Computed values

Q: What does rev-vdW-DF2 give for cyclo[CH(O)CHCHCHCHCH]* + O* → cyclo[CCHCHCH(O)CHCH]* + OH* on Ir(100) (remark: not checked against measurements)?
A: The reaction energy (each species adsorbed separately) is -0.08 eV.